Computed values

With PBE, we obtain for Ti3PtPd2Ge3 (space group Amm2, orthorhombic) a near-Fermi-level density of states (DOS, window half-width ≈ 0.2 eV) of 0.529 states/eV per atom.
Calculations on Cu3GeO4 (space group Cm, monoclinic) (at 3 GPa) with rev-vdW-DF2 yield a lattice parameter a of 5.087 Å, a lattice parameter b of 3.940 Å, a c lattice constant of 8.754 Å, a density of 6.408 g/cc and an average nearest-neighbor distance of 1.935 Å.
Calculations on MgZnSe2 (space group P3m1, trigonal) with HSE06@PBE yield a calculated min. direct gap of 2.740 eV.
Calculations on LiZnAuSn (space group F-43m, cubic) with PBEsol yield a near-Fermi-level density of states (DOS, window half-width ≈ 0.2 eV) of 0.237 states/eV per atom and a mean Fermi speed of 10.63 10⁵ m/s.
Calculations on SnGeSi2O8 (space group Cmm2, orthorhombic) with GW (G₀W₀@PBE) yield a calculated min. direct gap of 4.675 eV.
With PBE, we obtain for In4GaAl2P7 (space group R3m, rhombohedral) (-1.5% uniaxial strain along [11-20]) a harmonic average of the effective mass of holes over crystal directions of 0.202 mₑ, an elastic strain energy of 1.703 meV atom⁻¹ and an applied uniaxial stress (σ > 0 for tension) of -1.501 GPa.
With LAK, we obtain for PbSi7C4Ge4 (space group P3m1, trigonal) (at 5 GPa) a near-Fermi-level density of states (DOS, window half-width ≈ 0.4 eV) of 0.248 states/eV per atom.
With BLYP, we obtain for cubic RbCdF3 a formation enthalpy of -2.6 eV atom⁻¹.
With LDA, we obtain for Hf2CS MAX phase a near-Fermi-level density of states (DOS, window half-width ≈ 0.2 eV) of 0.156 states/eV per atom.
With PBEsol, we obtain for Mn3GaN (space group Pm-3m, cubic) a near-Fermi-level density of states (DOS, window half-width ≈ 0.2 eV) of 0.668 states/eV per atom, a spin polarisation of the electronic states near the Fermi level of -28.30 %, a maximum local spin moment of 0.986 Bohr magnetons, a Drude plasma energy ħω_p averaged over directions of 3.585 eV and a direction-averaged resistivity scaling figure of merit (ρ0λ) of 10.96 10⁻¹⁶ Ω m². When it is measured, the ordered moment is 2.34 μB (cubic, for Mn, 4.2 K).
Calculations on Pd2InAl3 (space group Fmm2, orthorhombic) (+2% biaxial strain in the (100) plane) with MS2 yield a near-Fermi-level density of states (DOS, window half-width ≈ 0.2 eV) of 0.398 states/eV per atom.
With PBEsol, we obtain for Cd2SeTe (space group P3m1, trigonal) a total-energy difference E − E_Pmc21 of 6.56 meV atom⁻¹.